Computed values

Formula, System, Theory, Remark, Result
lattice diffusion of H in Ru, -, r2SCAN meta-GGA, this method missed its lab check, activation energy including any defect formation 0.52 eV
Si transport along the Σ9 (221) symmetric [11̄0]-tilt grain boundary in face-centered cubic Cu, -, r2SCAN meta-GGA, this method missed its lab check, "activation energy including any defect formation (along [1-10]) 1.13 eV; activation energy including any defect formation (along [11-4]) 1.39 eV; activation energy in the easiest direction minus the bulk's -0.68 eV; activation energy in the easiest direction minus the bulk's, plus the segregation energy -0.90 eV"
Ir self-diffusion along the Σ3 (112)[1-10] symmetric tilt grain boundary in fcc Ir, -, r2SCAN meta-GGA, this method missed its lab check, activation energy including any defect formation (along [1-10]) 3.07 eV; activation energy including any defect formation (along [11-1]) 2.66 eV; activation energy in the easiest direction minus the bulk's -1.66 eV
Al self-diffusion along the coincidence interface of Al(111) with Ti-terminated TiN(111), "matched at 13:12 surface cells, rotated by 16.1°, TiN strained by -1.7% and -1.7%", DFT (PBEsol), the same calculation in r2SCAN missed its lab check; an idealized interface, activation energy including any defect formation (along [-101]) 1.08 eV; activation energy including any defect formation (along [1-21]) 1.08 eV; activation energy in the easiest direction minus the bulk's -0.31 eV
diffusion of carbon atoms through the body-centred cubic tungsten lattice, -, r2SCAN meta-GGA, this method missed its lab check, activation energy including any defect formation 1.61 eV
Ag migration along the Σ5 (310)[001] symmetric tilt grain boundary in fcc Au, -, r2SCAN meta-GGA, this method missed its lab check; may depend on the cell's width, "activation energy including any defect formation (along [1-30]) 0.75 eV; activation energy in the easiest direction minus the bulk's -0.28 eV; activation energy in the easiest direction minus the bulk's, plus the segregation energy -0.31 eV"
diffusion of Ti atoms along the Σ5 (310) symmetric tilt grain boundary ([001] tilt axis) in bcc Mo, -, RPBE, the same calculation in r2SCAN missed its lab check, "activation energy including any defect formation (along [001]) 2.78 eV; activation energy including any defect formation (along [1-30]) 3.20 eV; activation energy in the easiest direction minus the bulk's -1.31 eV; activation energy in the easiest direction minus the bulk's, plus the segregation energy -1.25 eV"
self-diffusion in bulk Rh, -, rev-vdW-DF2, the same calculation in r2SCAN missed its lab check, activation energy including any defect formation 3.81 eV
diffusion of Mn along the coincidence interface between Cu(111) and N-terminated TiN(111), "commensurate 4:3 interface supercell, rotated 30°, TiN strained -2.4%/-2.4%", r2SCAN meta-GGA, this method missed its lab check; an idealized interface, "activation energy including any defect formation (along [-101]) 1.00 eV; activation energy including any defect formation (along [1-21]) 1.00 eV; activation energy in the easiest direction minus the bulk's -0.88 eV; activation energy in the easiest direction minus the bulk's, plus the segregation energy -1.61 eV"
self-diffusion along the symmetrical Σ9 (221)[11̄0] tilt boundary in face-centered cubic aluminum, -, RPBE, the same calculation in r2SCAN missed its lab check, activation energy including any defect formation (along [1-10]) 0.70 eV; activation energy including any defect formation (along [11-4]) 0.70 eV; activation energy in the easiest direction minus the bulk's -0.55 eV